r²SCAN+rVV10 predicts that the reaction Sn-O-H* + SiH3(NiPr2) → Sn-O-SiH3* + HNiPr2 (next cycle's ligand exchange; following O-H* + SnCl4 → O-SnCl3* + HCl and then O-SnCl3* + H2O → O-SnCl2(OH)* + HCl and then O-SnCl2(OH)* + H2O → O-SnCl(OH)2* + HCl and then O-SnCl(OH)2* + H2O → O-Sn(OH)3* + HCl; the grafted Sn is bonded to one O and one OH of the surface) on α-cristobalite SiO2(101) with a single-silanol density of 4.9 nm⁻² (calculated in a cell of 1.63 square nanometers) (remark: the starting surface has a lower form) has a ZPE correction to the activation energy relative to the adsorbed state of 0.03 eV, a vibrational zero-point contribution to the saddle-point energy relative to the reactants at infinite separation of 0.05 eV and a zero-point energy correction to the adsorption energy before reaction of 0.02 eV.
r²SCAN+rVV10 gives the etch step (*Ge)(*GeF)2GeF + MeOH(g) → (*Ge)(*GeF)2Ge(OCH3) + HF(g) (MeOH replacing F) on Ge(110) with one F on each top Ge atom (simulation cell with a 1.36 nm² cross-section parallel to the surface) a ZPE correction to the activation energy from the adsorbed state of -0.02 eV, a difference in zero-point vibrational energy between the transition state and the separated reactants of 0.05 eV, a zero-point correction to the adsorption energy before reaction of 0.07 eV and a ZPE(separated products) − ZPE(separated reactants) of -0.06 eV.